Simulation summary

r2SCAN+rVV10 gives a (110)-oriented TiO₂/HfO₂ superlattice in the rutile structure (alternating layers 1 and 3 cation planes thick, no external stress, space group Pm, ideal rutile setting with a ≤ b) (remark: not checked against measurements; the cell is polar, so this may be a frozen ferroelectric's response; undoped rutile TiO2 comes out much too soft) a polarization P from ionic displacements and formal charges of 8.7 μC/cm2.
GGA-PBEsol predicts that a rutile TiO₂ supercell (8 formula units) with 1 Al and 1 Ta substituting for Ti atoms (most stable ordering identified (Cm), optimized at zero stress, undistorted rutile axes labeled so that a ≤ b) (remark: not checked against measurements; the cell is polar, so this may be a frozen ferroelectric's response; undoped rutile TiO2 comes out much too soft; includes local shifts around the defects) has a polarization P from ionic displacements and formal charges of 7.4 μC/cm2.
DFT-LDA predicts that perovskite SrTiO₃ with 1 Ti replaced by Sn in a supercell of 8 formula units (stress-free, space group R3, pseudocubic axes a ≤ b ≤ c) (remark: not checked against measurements; the cell is polar, so this may be a frozen ferroelectric's response; omits the quantum motion that keeps real SrTiO3 non-polar; includes local shifts around the defects) has a polarization P from ionic displacements and formal charges of 6.9 μC/cm2.
DFT-LDA gives perovskite SrTiO₃ with 4 Sr replaced by Ca in a supercell of 8 formula units (one quasi-random cell, (001) film clamped to the lattice of LaNiO3, space group Pm, pseudocubic axes a ≤ b) (remark: not checked against measurements; the perovskite cell's tilts and polarity may come from its cation order; for one orientation of the dopants; the cell is polar, so this may be a frozen ferroelectric's response; omits the quantum motion that keeps real SrTiO3 non-polar; includes local shifts around the defects) a polarization P from ionic displacements and formal charges of 19.3 μC/cm2.
DFT-LDA gives SrTiO₃ with the perovskite structure ((111) film, +2% epitaxial strain, P1 phase, pseudocubic setting a ≤ b ≤ c) (remark: not checked against measurements; functionals give different space groups; the cell is polar, so this may be a frozen ferroelectric's response; omits the quantum motion that keeps real SrTiO3 non-polar) a polarization P from ionic displacements and formal charges of 14.4 μC/cm2.
GGA-PBEsol gives a rutile TiO₂ supercell (8 formula units) with 1 Ca and 2 Ta substituting for Ti atoms (most stable ordering identified (Cm), optimized at zero stress, undistorted rutile axes labeled so that a ≤ b) (remark: not checked against measurements; the cell is polar, so this may be a frozen ferroelectric's response; undoped rutile TiO2 comes out much too soft; includes local shifts around the defects) a polarization P from ionic displacements and formal charges of 12.7 μC/cm2.
GGA-PBEsol predicts that rutile-type TiO₂ with 1 Sn substituted for Ti per 8 formula units ((110)-oriented film, in-plane lattice fixed to that of RuO₂, space group Cm (No. 8), axes as in undistorted rutile, chosen so that a ≤ b) (remark: not checked against measurements; functionals disagree on whether it's polar; the cell is polar, so this may be a frozen ferroelectric's response; undoped rutile TiO2 comes out much too soft; includes local shifts around the defects) has a polarization P from ionic displacements and formal charges of 2.9 μC/cm2.
r2SCAN+rVV10 gives a SrTiO₃–BaZrO₃ perovskite superlattice with (111) orientation (3 and 1 cation planes in turn, stress-free, space group R3, pseudocubic axes a ≤ b ≤ c) (remark: not checked against measurements; functionals disagree on how polar it is; the cell is polar, so this may be a frozen ferroelectric's response; omits the quantum motion that keeps real SrTiO3 non-polar) a polarization P from ionic displacements and formal charges of 5.1 μC/cm2.